First-principles data

- Ag6Cu3Al2Sn4 (C2/m): rVV10 (remark: doubtful: the cell and its end members may not have kept one structure) energy relative to the composition-weighted average of Ag$_2$CuSn$_2$ and Ag$_2$CuAl$_2$ in their I4/mmm forms 34.67 meV/atom